According to TASK, Ga2AgPSe2 (space group I-4m2, #119) has an absorption edge at α = 10 μm⁻¹ of 2.930 eV, a 589 nm reflectivity of 23.31 %, a refractive index at a wavelength of 589 nm of 2.860, an optical extinction coefficient at a wavelength of 589 nm of 0.132, a refractive index at a wavelength of 193 nm of 2.344 and an optical extinction coefficient at a wavelength of 193 nm of 1.763. At the r2SCAN+rVV10 level, WMo3O12 (space group Cm, #8) shows an absorption edge at α = 10 μm⁻¹ of 3.310 eV, a 589 nm reflectivity of 20.45 %, a refractive index at a wavelength of 589 nm of 2.651, an optical extinction coefficient at a wavelength of 589 nm of 0.001, a refractive index at a wavelength of 193 nm of 1.709 and an optical extinction coefficient at a wavelength of 193 nm of 1.353. According to GW (G₀W₀@PBE), chalcostibite CuSbS2 (space group Pnma, #62) has an absorption edge at α = 10 μm⁻¹ of 1.928 eV, a 589 nm reflectivity of 43.78 %, a refractive index at a wavelength of 589 nm of 4.703, an optical extinction coefficient at a wavelength of 589 nm of 0.969, a refractive index at a wavelength of 193 nm of 1.894 and an optical extinction coefficient at a wavelength of 193 nm of 2.117. According to TPSS, O3-ScNaO2 (+6.75% shear strain between [0001] and [1-100]) has an absorption edge at α = 10 μm⁻¹ of 4.868 eV, a 589 nm reflectivity of 11.63 %, a refractive index at a wavelength of 589 nm of 2.035, an optical extinction coefficient at a wavelength of 589 nm of 0.000, a refractive index at a wavelength of 193 nm of 2.322 and an optical extinction coefficient at a wavelength of 193 nm of 0.849.